DFT results

Yb2FeS4 (I41/amd), Al substituting for Fe, 1 in 4
functional: DFT-PBEsol
mean density of states in a window of roughly ±0.4 eV centred on EF: 3.066 states/eV per atom
spin polarization near the Fermi level: 34.07 %
net magnetic moment of the simulation cell (spin only): 10.95 μ_B
highest spin moment of any atom: 3.299 μ_B

Cs2Hg2Br2ICl3 (Pm)
functional: GAM
heat of formation: -1.11 eV/atom

Hf1 O6 Sn1 Sr2 (P21/c), zirconium atom occupying a hafnium lattice site, 1 out of 4
functional: r2SCAN+rVV10
substitution energy: 0.26 eV

Hf1 Pt1 S4 (P-3m1), neutral sulfur-on-platinum antisite, 24-atom simulation cell, with respect to the elemental phases
functional: DFT (r2SCAN)
remark: doubtful: it includes the strain energy of another functional's geometry
energy of formation: 3.16 eV

Cs3Rb3Bi2 (P3m1), (11-20) surface, 16.1 Å film
functional: N12
remark: doubtful
E_vac − EF: 1.86 eV

Au1 Fe1 Sb4 (P21/c)
functional: DFT (r2SCAN)
mean density of states in a window of roughly ±0.4 eV centred on EF: 0.507 states/eV per atom

potassium pentaselenide (K2Se5) (C2/m), (010)-oriented surface, film thickness 12.4 Å
functional: DFT-PBEsol
specific surface energy: 0.29 J m-2

Hg2 Mg1 Te3 (010) (Imm2), film thickness 6.9 Å
functional: DFT (r2SCAN)
specific surface energy: 0.17 J m-2

Mo1 Se4 Ti1 (Cm)
functional: rVV10
minimum optical phonon frequency ω_min at the Γ point (imaginary modes negative): 85.41 cm^-1

IrSn (P-3m1), Hf substituting for Sn, 1 in 18
functional: DFT-PBEsol
mean density of states in a window of roughly ±0.4 eV centred on EF: 0.445 states/eV per atom

Ta2MnFe (P4/mmm)
functional: r2SCAN-L
magnetic moment per atom: 0.21 μB/atom

Co4CuGa5 (P4/mmm), (110) surface, 4.0 Å film
functional: hybrid DFT (HSE06)
mean density of states in a window of roughly ±0.2 eV centred on EF: 0.165 states/eV per atom
highest spin moment of any atom: 1.858 μ_B

Be1 C1 N2 (I-42d), boron atom occupying a beryllium lattice site, 1 out of 12
functional: SevenNet-0 (machine-learned potential)
substitution energy: 0.66 eV

iron disilicide (FeSi2) (Cmce), ruthenium atom occupying an iron lattice site (site 1 of 2), 1 out of 8
functional: DFT-PBEsol
substitution energy: 0.13 eV

Chevrel-phase KMo6S8, phosphorus atom occupying a sulfur lattice site (3-fold site), 1 out of 16
functional: DFT (r2SCAN)
mean density of states in a window of roughly ±0.4 eV centred on EF: 0.524 states/eV per atom

Ge1 Mn1 Pt1 (P-6m2)
functional: PBEsol+SOC
mean density of states in a window of roughly ±0.2 eV centred on EF: 0.481 states/eV per atom
highest spin moment of any atom: 3.416 μ_B
magnitude of the largest atomic orbital magnetic moment: 0.032 μ_B

Ga2 Hf1 Zr2 (P4/mbm)
functional: SevenNet-l3i5 (machine-learned potential)
volume per atom: 19.9 Å³ per atom

Hf3 S4 Se1 Te1 (Cm)
functional: rVV10
heat of formation: -1.46 eV/atom

Ga1 In4 P3 Sb2 (F222)
functional: DFT (r2SCAN)
cell parameter a: 6.061 Å
cell length b: 6.062 Å
lattice parameter c: 30.51 Å

A-type Y2O3 (P-3m1), Rh substituting for Y, 1 in 12
functional: DFT (LDA)
remark: doubtful: it includes the strain energy of another functional's geometry
substitution energy: 8.66 eV

Ge4 Pd7 Pt1 Si4 (Fmm2), middle pair
functional: DFT (r2SCAN)
minimum Pt–Pt separation: 3.509 Å

Cu1 Na1 S4 Sn1 Zn1 (I-4)
functional: HSEsol
calculated bandgap energy: 1.74 eV

Al2 Co3 Ni1 Pt1 Ti3 (Cm)
functional: PET-OMat-S (machine-learned potential)
volume per atom: 13.4 Å³ per atom

Co1 Ga5 Rh4 (110) (P4/mmm), film thickness 6.3 Å
functional: DFT (r2SCAN)
remark: doubtful
E_vac − EF: 4.77 eV